DFT results

## gaseous SF4Cl, name: chlorotetrafluorosulfur
r2SCAN-D4//ωB97X-D3(BJ) results
remark: this method's mean absolute error is over its lab check's limit
adiabatic electron affinity EA_ad: 4.19 eV

## gas-phase dissociative ionization e⁻ + Ni(acac)2 → Ni(acac) + acac⁺ (rearranged) + 2 e⁻, acac: acetylacetonato
r2SCAN-D4//ωB97X-D3(BJ) results
remark: not checked against measurements; a ground state's spin is unsure
Eth (thermochemical, 0 K): 12.53 eV

## clean (100) surface of TiN, bis(ethylcyclopentadienyl)ruthenium adsorbed on a full inhibitor layer of hexamethyldisilazane (bound by SiMe3(NHSiMe3) → Si2C6H18N* + ½ H2; 1.7 per nm²), 1.78 nm² cell, gas at 10 Pa
transition-state theory on optB88-vdW//r2SCAN+rVV10 results
remark: not checked against measurements; its electronic state is in doubt; with estimated vibrations
log10 of the fractional coverage of physisorbed or chemisorbed intact molecules in equilibrium with the gas at 250 °C, not counting reactions: -3.2

## gaseous CF, name: carbon monofluoride
r2SCAN-D4//ωB97X-D3(BJ) results
remark: not checked against measurements
vertical IP: 9.85 eV
vertical first electron affinity: 0.38 eV
vertical detachment energy (VDE) of the anion: 1.04 eV

## clean (110) facet of Mo, reaction Ru(EtCp)2 → C14H17Ru* + H* (by C-H scission; Ru(EtCp)2 = bis(ethylcyclopentadienyl)ruthenium) at a full inhibitor layer of pyridine (bound by pyridine → C5H4N* + ½ H2; 4.6 per nm²), less one molecule per cell,, 1.54 nm² cell
r2SCAN+rVV10 results
remark: not checked against measurements; the inhibitors move aside, over an unknown barrier
TS energy relative to separated reactants: 0.30 eV
activation energy Ea referenced to the adsorbed state: 1.16 eV
inhibitor-induced shift in transition-state energy (inhibited minus uninhibited surface, each at its best site): 3.40 eV
final-state energy with products adsorbed, relative to reactants at infinite separation: -0.80 eV

## reaction Ir(Me-amd)(CO)2* → Ir(CO)2* + Me-amd* on Al/Ir-terminated IrAl(110), Me-amd: N,N'-dimethylacetamidinate
r2SCAN+rVV10//rev-vdW-DF2 results
remark: the same calculation in rev-vdW-DF2 missed its lab check
Ea from the adsorbed reactant: 0.18 eV
apparent activation barrier, referenced to the gas-phase reactant: -3.31 eV

## bare C54 TiSi2(001) surface, HfCl4 adsorbed on a full inhibitor layer of aniline (bound by aniline → C6H6N* + H*; 4.5 per nm²), less one molecule per cell,, 1.57 nm² cell, gas at 10 Pa
transition-state theory on optB88-vdW//r2SCAN+rVV10 results
remark: not checked against measurements; the slab has a lower form; with estimated vibrations
log10 of the fractional coverage of physisorbed or chemisorbed intact molecules in equilibrium with the gas at 250 °C, not counting reactions: -6.7

## near-interface O vacancy in Si4O5N2/Si(001), 0.6 Å into the Si from interface 2, at a site bonded to 2 Si
HISS results
remark: one site in one model; shallow levels aren't counted; a nearby site is lower; a lower state of another sort isn't counted
equilibrium charge state for any Fermi level position in the Si gap: 0.00 e

## Ga on Hf's site near the interface of amorphous HfO2 on amorphous InGaZn4O7, 6.1 Å into the amorphous HfO2 from interface 1, at a site bonded to 7 O
HSE results
remark: one site in one model; this method missed its lab check
one third of the trace of the 17O hyperfine tensor A, atom with the most spin, charge state 0: -51.7 MHz

## a-Al2O3 with an OH site density of 7.2 sites/nm², inhibitor layer of 1,3-diisopropylimidazol-2-ylidene (bound by IiPr → IiPr*), 1.11 nm² cell
r2SCAN+rVV10 results
remark: this method missed its lab check on layers' densities and losses; one more molecule would fit; one patch of a glass that a learned potential made; the slab has a lower form
saturation packing density, limited by available sites or by a loss of over 0.5 eV in energy gain relative to the first molecule: 0.9 molecules per nm²

## the gas-phase oxidative addition Ir(acac) + SiH2Cl2 → Ir(SiH2Cl)(acac)Cl, acac: acetylacetonate
transition-state theory with Eckart tunneling on r2SCAN-D4//ωB97X-D3(BJ) results
remark: the same calculation in ωB97M-V missed its lab check on rates; in ωB97M-V at 300 °C it's limited by collisions, so only an upper bound; overstated, as the saddle lies below the reactants; may be far slower at low pressure
decadic logarithm of the reaction rate constant in cm³ per molecule per second at 100 °C in the high-pressure limit: -9.6
decadic logarithm of the reaction rate constant in cm³ per molecule per second at 200 °C in the high-pressure limit: -9.5
decadic logarithm of the reaction rate constant in cm³ per molecule per second at 300 °C in the high-pressure limit: -9.5
decadic logarithm of the reaction rate constant in cm³ per molecule per second at 400 °C in the high-pressure limit: -9.5

## one yttrium atom on free-standing graphene with a double vacancy whose 4 edge atoms are replaced by oxygen, at its deepest site
r2SCAN+rVV10 results
out-of-plane distance from the center plane of the sheet: 0.22 angstrom
Y Bader charge: 2.14 e
Hirshfeld atomic spin moment, Y: 0.00 μ_B
N↑ − N↓: 0 μ_B
shortest Y-O distance: 2.15 angstrom
shortest Y-C distance: 2.45 angstrom

## thermal ALD of IrSi on Si-terminated IrSi(011) (b < a < c setting) using IrCl3 followed by Si3H8, doses: 10 Pa for 2 s then 100 Pa for 10 s, with 5 s purges
a mean-field microkinetic model on optB88-vdW//rev-vdW-DF2 (worse than guessing on published processes) results
remark: this model missed its lab check; growth from the precursor alone may be false; some by-products' volatility is assumed; saturation is unsure, as dense layers rebuild the surface; self-limited growth, off the film's composition; the amount may depend on the film's assumed reach
net per-cycle Ir growth at 200 °C: 8.9 atoms/nm²
net per-cycle Si growth at 200 °C: 15 atoms/nm²

## an 8-layer stack of BN in Ab Bc Ca Ab Bc Ca Ab Bc stacking, sites lettered from the bottom, anions in capitals
HSE06-D3(BJ) on r2SCAN+rVV10 geometries results
remark: not checked against measurements
Δφ (electrostatic potential in vacuum, above minus below): 820.8 mV
out-of-plane 2D polarisation (positive upwards): 7.268 pC/m

## neutral Kr atom interacting with a neutral I atom in vacuum, lowest electronic state found, spin-unrestricted
scalar-relativistic PBE0 results
remark: unlike r2SCAN's
number of excess majority-spin electrons at a distance of 0.5 Å: 3

## one Pt adatom on free-standing monolayer 1H-MoS2 with one Mo replaced by Nb, where it lands, in a periodic sheet of 81 atoms
r2SCAN+rVV10 results
highest occupied level relative to vacuum on the atom side: -5.78 eV
ε_LUMO relative to E_vac on the atom's side: -5.53 eV